DFT results

Calculations on the reaction SbH3(g) → SbH2* + H* (dissociative adsorption; SbH2 goes to the Al atom and H to the As atom) at two bonded surface atoms (bare Al and bare As) on bare AlAs (110) surface (1.36 nm² cell) with r2SCAN+rVV10 (remark: charges from the smooth valence density) yield a total Bader charge of the atoms that came from the gas, at the transition state of -0.57 e and a total Bader charge of the atoms that came from the gas, with the products adsorbed of -0.82 e. Calculations on the etch step (*O)3Si(OH) + HCl(g) → (*O)2SiCl(OH) + *OH (HCl breaking the Si-O back bond) on α-quartz SiO2(10-10) surface with 7.6 vicinal Si-OH groups per nm² (1.31 nm² cell) with r2SCAN+rVV10 (remark: charges from the smooth valence density) yield a total Bader charge of the gas-derived atoms at the transition state of -0.05 e and a total Bader charge of the gas-derived atoms in the adsorbed product state of -0.06 e. With r2SCAN+rVV10, we obtain for the etch step *SbH + HCl(g) → Cl (on 1 Ga) + *SbH-H (HCl splitting its H-Cl bond; once the site has reacted with 1 HCl) on bare GaSb(110) (1.58 nm² cell) (remark: charges from the smooth valence density) a total Bader charge of the gas-derived atoms at the transition state of -0.44 e and a total Bader charge of the gas-derived atoms in the adsorbed product state of -0.92 e. With r2SCAN+rVV10, we obtain for the reaction N-H* + Ta(NtBu)(NEt2)3 → N-Ta(NHtBu)(NEt2)3* (addition across a double bond) on β-Si3N4(0001) surface with 6.0 NH2/nm² and 6.0 NH/nm² (1.50 nm² cell) (remark: charges from the smooth valence density) a total Bader charge of the atoms that came from the gas, at the transition state of 0.16 e and a total Bader charge of the atoms that came from the gas, with the products adsorbed of 0.20 e.